Simulation summary

formula, symmetry, theory, result, expt.
rock-salt scandium monoxide, -, GGA-PBEsol, density 4.72 g/cm³; energy above competing phases 13 meV/atom; states at Fermi level 0.44 per eV per atom, -
low-temperature monoclinic bismuth phosphate, -, r²SCAN, density 6.79 g/cm³; energy above competing phases -88 meV/atom; cohesive energy 4.93 eV/atom, BiPO4 (P21/m): density 6.323 g/cm³
Cu31Zn6Ga14, R3m, r²SCAN, density 8.50 g/cm³; energy above competing phases 26 meV/atom; cohesive energy 3.41 eV/atom; states at Fermi level 0.15 per eV per atom, -
SrFeO₄ (strontium ferrate(VI)), I4₁/a, r²SCAN, density 4.18 g/cm³; cohesive energy 4.81 eV/atom, -
Ac₅Sb₄F₃, C2, r²SCAN+rVV10, density 7.56 g/cm³; cohesive energy 5.22 eV/atom, -
Sr₄Nd₄Ga₃AlO₁₆, C2, rev-vdW-DF2, density 6.45 g/cm³, -
ScHfSi, P4/nmm, r²SCAN, density 6.92 g/cm³; energy above competing phases 122 meV/atom; cohesive energy 5.65 eV/atom; states at Fermi level 0.60 per eV per atom, -
RhAuBi₂, P-3m1, r²SCAN, density 12.71 g/cm³; energy above competing phases 54 meV/atom; cohesive energy 3.47 eV/atom; states at Fermi level 0.57 per eV per atom, -
K3Mo4O12, C2/m, r²SCAN+U, density 3.35 g/cm³; energy above competing phases 20 meV/atom, -
Zn₅In₂Sn₅N₁₂, Pc, r²SCAN+rVV10, density 6.66 g/cm³; energy above competing phases 5 meV/atom; cohesive energy 3.84 eV/atom, -
KBa₅SiAsO₂, Pmn2₁, r²SCAN+rVV10, density 4.82 g/cm³; cohesive energy 4.14 eV/atom, -
K₄Nb₉O₁₆, Fmm2, r²SCAN, density 5.24 g/cm³; energy above competing phases 29 meV/atom; cohesive energy 6.19 eV/atom; states at Fermi level 0.17 per eV per atom, -